First-principles data

[r2SCAN+rVV10] Sr3CrAs3 [Cmce]: E_VBM − E_VBM(opposite spin) = 0.64 eV, energy separation between the spin-up and spin-down conduction band minima = 0.83 eV
[r2SCAN+U] Cr2Ba3O8 [C2]: E_VBM − E_VBM(opposite spin) = 2.40 eV, energy separation between the spin-up and spin-down conduction band minima = 0.81 eV
[r2SCAN+U+rVV10] K2MnCl4 [P21/c]: E_VBM − E_VBM(opposite spin) = 0.88 eV, energy separation between the spin-up and spin-down conduction band minima = 0.35 eV
[r2SCAN+rVV10] PaAc2Cs2S6 [C2/m]: E_VBM − E_VBM(opposite spin) = 2.27 eV, energy separation between the spin-up and spin-down conduction band minima = 0.08 eV
[r2SCAN+U] Tl3VF6 [R-3m]: E_VBM − E_VBM(opposite spin) = 2.02 eV, energy separation between the spin-up and spin-down conduction band minima = 0.77 eV
[r2SCAN+U] cubic Pu2O3: E_VBM − E_VBM(opposite spin) = 3.11 eV, energy separation between the spin-up and spin-down conduction band minima = 0.24 eV
[r2SCAN+U] Cr4OF11 [P1]: E_VBM − E_VBM(opposite spin) = 2.03 eV, energy separation between the spin-up and spin-down conduction band minima = 2.23 eV
[r2SCAN+U] Mn5V4O12 [C2/c]: E_VBM − E_VBM(opposite spin) = 0.05 eV, energy separation between the spin-up and spin-down conduction band minima = 0.62 eV
[r2SCAN+U] PuRb2F6 [P-3m1]: E_VBM − E_VBM(opposite spin) = 2.07 eV, energy separation between the spin-up and spin-down conduction band minima = 0.99 eV
[r2SCAN+U] NH4NiGa2(PO4)3·2H2O [C2/c]: E_VBM − E_VBM(opposite spin) = 0.14 eV, energy separation between the spin-up and spin-down conduction band minima = 0.23 eV
[r2SCAN+U] MoHf2O6 [P-1]: E_VBM − E_VBM(opposite spin) = 1.42 eV, energy separation between the spin-up and spin-down conduction band minima = 0.76 eV
[r2SCAN+U] orthoferrite FeEuO3: E_VBM − E_VBM(opposite spin) = 0.09 eV, energy separation between the spin-up and spin-down conduction band minima = 2.51 eV